Compound, Space group, Case, Theory, Remark, Result
reaction AlH(N(CH3)2)* → AlH* + N(CH3)2* on Al-terminated D023-ZrAl3(110), -, -, harmonic transition-state theory on rev-vdW-DF2, this method missed its lab check on barriers, "decadic logarithm of the forward rate coefficient in s⁻¹ at 200 °C 5.5; decadic logarithm of the forward rate coefficient in s⁻¹ at 300 °C 7.0; decadic logarithm of the forward rate coefficient in s⁻¹ at 400 °C 8.0; log10(k_rev/s⁻¹) at 300 °C, per site at unit coverages 6.3"
"AlN(0001), with NH2 on three in four of the top Al atoms and NH3 on the rest, then modified (NH2 replaced by Cl: 1.0 per nm²)", -, "recoil ejection of Cl from the surface, kick along the outward normal to the Cl atom, which has 1 Cl-Al bond to the surface and lies 0.22 Å below the highest atom, 1.00 nm² cell at 0 K", RPBE on r²SCAN geometries, not checked against measurements, energy to remove a neutral Cl atom to infinity without relaxation 4.67 eV
amorphous In2O3, -, "O atom (of a hydroxyl; neighbours In at 2.23 Å (which has 5 O), In at 2.31 Å (5 O), In at 2.38 Å (5 O); H at 0.980 Å; 0.98 Å from the defect) at interstitial H (charge +1; as a hydroxyl; nearest metals In at 2.6 Å, In at 2.7 Å, In at 2.8 Å, In at 2.9 Å and In at 2.9 Å), convolved with a 1 eV broadening function, energies calibrated on the observed peak of ZnO", LAK with a full core hole on r²SCAN geometries, not checked against measurements; a learned potential made the glass, O K-edge absorption cross section at the 1st of 2 peaks 1.07 Mb; σ_abs at O K-edge peak 2 of 2 0.97 Mb
ferroelectric orthorhombic hafnium dioxide, -, "Ta_Hf defect, charge -1, spin 1, about C1 symmetry, nucleus: Ta with 7 O at 2.12 to 2.31 Å, part of the defect and with the most spin", r²SCAN on HSE06 geometries, the electron may be partly the host's own, ∫(ρ↑ − ρ↓) dV over the atom's Voronoi cell 1.273 electrons
wurtzite gallium mononitride, #186, "Be_Ga–V_Ga, M_tot = 3 μ_B at q = -1, M_tot = 2 μ_B at q = -2, metastable state at q = -2", r2SCAN, the spin is unsure; this method missed its lab check, (2-/1-) defect level above the top of the valence band 1.26 eV; (2-/1-) defect level below the bottom of the conduction band 1.11 eV
ZrSi2 (zirconium disilicide), #63, "vacancy-mediated Co diffusion, replacing Si, paired with a vacancy on the Si sublattice, axis lengths c < a < b", PBEsol on r²SCAN geometries, not checked against measurements; activation energies built on it missed their lab check, "energy barrier for migration parallel to [001] 2.13 eV; upper bound on the migration barrier within the (010) plane 2.32 eV; upper bound on the migration barrier for three-dimensional diffusion 2.48 eV; highest transition-state energy among the impurity hops, referenced to the ground-state impurity–vacancy complex 2.13 eV"
4H-carborundum, #186, "defect pair of vanadium at the Si position and H in an interstitial position, 4H polytype, charge +1, spin 1/2, on the quasi-cubic site of Si, about C1 symmetry, nucleus: V with 1 H at 1.85 Å, 4 C at 1.89 to 2.19 Å and 3 Si at 2.55 to 2.62 Å, part of the defect and with the most spin", HSE06, -, ∫(ρ↑ − ρ↓) dV over the atom's Voronoi cell 0.948 electrons; spin-up minus spin-down s occupation in the atom's PAW sphere 0.007 electrons; PAW-sphere p spin population of the atom 0.001 electrons; integrated d spin density inside the atomic PAW sphere 0.939 electrons
"thermal atomic layer deposition of Co on Co(0001) from CoH(PF3)4 and CH3OH, with CoH(PF3)4 dosed first", -, "doses: 10 Pa for 2 s then 100 Pa for 10 s, with 5 s purges", a mean-field microkinetic model on RPBE//rev-vdW-DF2 (worse than guessing on published processes), "this model missed its lab check; saturation is unsure, as dense layers rebuild the surface; no growth of Co; that may be false, as this functional puts deposition too far uphill", net growth per cycle (GPC) of Co at 100 °C 0.00 atoms/nm²; net growth per cycle (GPC) of Co at 200 °C 0.00 atoms/nm²; net growth per cycle (GPC) of Co at 300 °C 0.00 atoms/nm²; net growth per cycle (GPC) of Co at 400 °C 0.00 atoms/nm²
pristine (111) facet of Ag, -, "ordered monolayer of the amine C10H6F17N (R-NH2 → RNH2*, R = 1H,1H,2H,2H-perfluorodecyl), 3.47 molecules/nm², 1 per cell", r²SCAN+rVV10 on rev-vdW-DF2 geometries, not checked against measurements, "average reaction energy per adsorbate (uncoated surface and gas as reference, negative = favourable) -1.48 eV; work function of the unfunctionalized surface 4.51 eV"
interface model of orthorhombic Hf0.5Zr0.5O2(100) on a-SiO2, -, added F atom (bonded to 1 Hf at 1.92 Å; 0.7 Å into the amorphous SiO2 from the interface) at an O vacancy with added 2 F (charge 0; at the interface) in a stack, r²SCAN ΔSCF on HSE06 geometries, atoms' shifts narrowly missed their lab check; one small model of the interface; the alloy is an ordered stand-in, "core-level F 1s binding energy (from the valence band maximum of orthorhombic Hf0.5Zr0.5O2, calibrated to one measured line) 681.30 eV"
surface reaction CH3CH(CH2)NC(CH2)NCH(CH3)CH3_ads → CH3CH(CH3)NC(CH2)NCH(CH2)CH2_ads + H_ads on NiSi(010) terminated by both Ni and Si atoms (axis convention b < a < c), -, -, optB88-vdW//rev-vdW-DF2, the same calculation in rev-vdW-DF2 missed its lab check; the surface itself rearranges, energy barrier for the surface reaction from the adsorbed initial state 1.07 eV
β-Si3N4(0001) with NH2 and NH coverages of 6.0 and 6.0 nm⁻², -, "band of the symmetric C-H stretch of CH3 bonded to N (3 modes per cell) at the reacting site before the step N-Hf(NH2)(NMe2)2* + NH3 → N-Hf(NH2)2(NMe2)* + HNMe2 (earlier: Hf(NMe2)4 binds at N-H and loses NMe2 as HNMe2, then NH3 replaces the grafted group's NMe2 with NH2, releasing HNMe2), 1.5 nm² surface cell", PBEsol, -, mean bond distance of the stretching bonds 1.115 Å
Si(100)-(2×1) with the dangling bond of every dimer atom saturated by one Cl, -, "Ta atom (in F5Ta; bonded to 5 F, and to Cl of the surface) of reacted TaF5 (turned into ClF5Ta (with Cl from the slab, on Si)), at a coverage of 0.85/nm²", PBEsol ΔSCF on r²SCAN+rVV10 geometries, "its lab check passed, but had no case like this; its calibration, in a metal, may not carry over; other products may be lower; less sure, as electrons probably drifted into a level that the hole pulls down; less sure for a transition metal in a compound", BE(Ta 4f7/2) relative to E_vac of the surface prior to adsorption (single-line experimental calibration) 32.80 eV
amorphous SiO2 surface with an OH density of 4.1 nm⁻², -, "reaction O-H* + O-Co(iPr-amd)* → (O)2Co* + HiPr-amd (later ligand exchange; following O-H* + Co(iPr-amd)2 → O-Co(iPr-amd)* + HiPr-amd; the grafted Co is bonded to one O of the surface; iPr-amd = N,N'-diisopropylacetamidinato), 1.45 nm² supercell", RPBE//r²SCAN+rVV10, not checked against measurements; may be largely strain; one patch of a glass that a learned potential made; the reference surface isn't in its lowest form, desorption energy of the volatile product 0.82 eV
α-PbO2-type TiO2 supercell of 16 formula units with 3 Ti replaced by V and another 1 by Li, -, "fully optimized lattice, most stable atomic arrangement found", PBEsol, the same calculation in r2SCAN+rVV10 missed its lab check; these methods wrongly put other TiO2 phases below rutile; the α-PbO2-type cell's phonons weren't tested, total-energy difference (this phase minus rutile) -14.8 meV per formula unit
the reaction IrF4* → IrF3* + F* on Ir(100), -, -, harmonic transition-state theory on RPBE//rev-vdW-DF2, -, "decadic logarithm of the forward rate coefficient in s⁻¹ at 200 °C 11.3; decadic logarithm of the forward rate coefficient in s⁻¹ at 300 °C 11.7; decadic logarithm of the forward rate coefficient in s⁻¹ at 400 °C 11.9; log10(k_rev/s⁻¹) at 300 °C, per site at unit coverages 3.9"
Si-Si bond oxidation by H2O2 in water (silicon cluster model SiF3-SiH2F), -, "extra explicit H2O: 3, etchant: 1 mol/L, reaction type: multistep oxidation", ωB97M-V/SMD//B3LYP-D4, this method missed its lab check, "relative Gibbs energy of the post-reaction complex (25 °C, separated reactants as zero) -567.5 kJ mol⁻¹"
ordered Ga0.75Al0.25P, #215, "Zr_Al defect, alloy with ordered site occupancies", DD-RSH-CAM, -, "r_min(Zr–P), charge state q = +1 2.51 Å; Δr(Zr) from the lattice site, q = +1 0.02 Å; r_min(Zr–P), charge state q = 0 2.51 Å; Δr(Zr) from the lattice site, q = 0 0.02 Å; r_min(Zr–P), charge state q = -1 2.51 Å; Δr(Zr) from the lattice site, q = -1 0.02 Å"
a shorted capacitor of wurtzite Ga0.67Sc0.33N (0001) between Ru-ended RuAl(001) electrodes, -, "8 cation planes thick, ordered alloy with zigzag chains of the rarer cation, CsCl-type RuAl strained to fit the film, single domain", PBEsol on r²SCAN+rVV10 geometries, the same calculation in r2SCAN+rVV10 missed its lab check; an interface reacted; includes any change in the interface's bonding, switching-induced shift of the electron injection barrier (P away from minus toward the electrode) 0.52 eV
Al(CH3)3 adsorbed on Ru(10-15) precovered with 2.4 Me-amd per nm², -, "1.69 nm² cell, Me-amd: N,N'-dimethylacetamidinate", rev-vdW-DF2, an adsorbed state may be short-lived; it may split as it lands, minimum adsorbate–surface Al–Ru distance 2.50 Å; minimum adsorbate–surface C–Ru distance 2.22 Å; length of the longest Al-C bond within the adsorbed species 2.28 Å
Cu, Fm-3m, "free-standing 1.14 nm thick (110) film, 9 atomic layers, with 5.5 N atoms/nm² adsorbed in an ordered layer on the top face", r2SCAN, the adsorbed layer is unstable against desorbing as molecules, relaxed interlayer distance between layers 1 and 2 from the top 1.241 Å; relaxed interlayer distance between layers 2 and 3 from the top 1.331 Å; relaxed interlayer distance between layers 3 and 4 from the top 1.249 Å
the reactant complex of the gas-phase protolysis WO(NH2)3F + NH3 → WO(NH2)4 + HF, -, singlet, PBE0-D3(BJ)//ωB97X-D3(BJ), not checked against measurements, ΔH_298 with respect to the isolated reactants -24.4 kJ mol⁻¹
"orthorhombic MgZnO2 (Pmc2₁) doped with Nb at 3.12% of the Mg sites, i.e. 6.6×10²⁰ Nb per cm³", -, "non-SOC calculation, ordered alloy host at its undoped r2SCAN lattice constants, periodic neutral impurity array", r2SCAN, not checked against measurements, band velocity renormalization v/v_undoped at the Fermi surface (corrected for Brillouin-zone folding) 0.99; Bloch character of the unfolded band at the Fermi energy 98 %; proportion of the band's wavefunction weight on Nb sites at E = EF 1.2 %; contribution of the replaced host atom to the band at the Fermi surface before doping 0.3 %
cubic strontium titanium oxide, #221, Mn_i defect, r2SCAN, a lower state may be missing, number of unpaired electrons (q = +4) 3; number of unpaired electrons (q = +3) 4; number of unpaired electrons (q = +2) 3; μ_Mn in the PAW sphere at defect charge state q = +4 2.72 Bohr magnetons; μ_Mn in the PAW sphere at defect charge state q = +3 3.46 Bohr magnetons; μ_Mn in the PAW sphere at defect charge state q = +2 2.70 Bohr magnetons
InSb (F-43m) with Mg on 1.56% of the In sites (2.3×10²⁰ cm⁻³), -, "periodic array of neutral dopants, at the undoped r2SCAN+rVV10 lattice, no spin-orbit coupling", LAK on r²SCAN geometries, not checked against measurements, "Fermi level depth below the valence band maximum (undoped host, rigid-band approximation, same hole concentration) 0.126 eV; rigid-band DOS at EF of the host at the same p-type carrier concentration 2.8e+21 per eV per cm³"
pristine Rh(111) slab, -, "band of the antisymmetric N-H stretch of NH2 bonded to two Rh (2 modes per cell) at the reacting site after the step N2H4 → NH2* + NH2* (N2H4 dissociates at its N-N bond), 1.0 nm² surface cell", r²SCAN+rVV10, not checked against measurements; the product may have lower forms, IR intensity per cell with the field normal to the surface 0.0 km/mol
hydrogenated amorphous carbon with 36 atomic percent hydrogen (simulated as C96H54), -, "reaction C=C + NH3 → C(NH2)-CH of one molecule with one C=C bond, chosen C=C bond of 1.32 Å (attacked C: 3 C neighbours, other C: 3 C neighbours at 116° and 126° to the bond)", PBE0-D3(BJ) on r²SCAN+rVV10 geometries, not checked against measurements; the glass is a bond-switching model, initial-state energy (molecule next to the bond) referenced to the free gas and the bare glass -0.40 eV
Mg at the fcc Al Σ5 (210)[001] symmetric tilt GB, -, "solute on the Al site 1.3 Å away from the interface plane, boundary area of 0.89 nm² per solute atom", r2SCAN, this method missed its lab check, "solute segregation energy, referenced to a substitutional site in bulk Al (negative values favour segregation) 0.13 eV"
Ga-Zn-O in the amorphous phase (Ga:Zn at. ratio 5:1), -, "O atom (bonded to 2 Ga and 1 Zn; 3.79 Å from the defect) at an O vacancy with one H 4.0 Å away (charge +1; as H on metal; the missing O was bonded to 3 Ga; the metals nearest to the vacant site are Ga at 1.7 Å, Ga at 2.1 Å, Ga at 2.4 Å, Ga at 3.0 Å and Ga at 3.4 Å)", r2SCAN, such values missed their lab check; a learned potential made the glass; includes a lasting rearrangement of the glass, nuclear quadrupole coupling constant C_Q of ¹⁷O 5.24 MHz; asymmetry ηQ of the quadrupole coupling tensor 0.56
gaseous Co(MeCp)(CO), -, name: carbonyl(methylcyclopentadienyl)cobalt, G0W0@ωB97X-D3(BJ)//ωB97X-D3(BJ), not checked against measurements, "binding energy of the occupied level numbered 7 from the HOMO, degenerate sets counted once 8.8 eV; binding energy of the occupied level numbered 8 from the HOMO, degenerate sets counted once 9.1 eV; binding energy of the occupied level numbered 9 from the HOMO, degenerate sets counted once 9.5 eV; binding energy of the occupied level numbered 10 from the HOMO, degenerate sets counted once 10.1 eV; binding energy of the occupied level numbered 11 from the HOMO, degenerate sets counted once 10.5 eV; binding energy of the occupied level numbered 12 from the HOMO, degenerate sets counted once 12.4 eV"
non-crystalline In–Ga–Zn oxide with [In]:[Ga]:[Zn] = 4:1:1, -, "O atom (neighbours In at 2.14 Å (which has 6 O), In at 2.18 Å (6 O), In at 2.24 Å (5 O), In at 2.40 Å (5 O)), sample from quench run 7, no defects, structurally rearranged to lower energy, line broadening of 1 eV, absolute energy scale set by the measured peak of ZnO", r²SCAN with half a core hole, such values missed their lab check; a learned potential made the glass, "O K-edge onset energy (σ = 0.25 Mb) 531.34 eV; centre of gravity of the oxygen K-edge X-ray absorption spectrum over 528–548 eV 538.06 eV; energy of the 1st of 3 peaks in the oxygen K-edge X-ray absorption spectrum 533.5 eV; O K-edge NEXAFS peak energy (2nd peak out of 3) 536.2 eV; E_peak (O K-edge absorption, peak 3 of 3) 538.8 eV"
"*Ti(CH3)Cl3 + *H → *TiCl3 + *CH4 on C54-TiSi2(111), Si-terminated, with 17.6 H/nm² preadsorbed", -, supercell area of 1.36 nm², optB88-vdW//rev-vdW-DF2, "the same calculation in rev-vdW-DF2 missed its lab check on clean surfaces' barriers; the layer has a lower arrangement that the search missed; the barrier may be far too high, as the path may not begin at the reactant's lowest pose; the surface itself rearranges; the layer rearranges into a higher form than its reference, and a lower one may exist; the search may have missed a lower arrangement of the layer; may include a further rebuilding of the surface", "transition-state destabilization relative to the clean surface, both energies referenced to the gas (positive = less stable) 1.09 eV"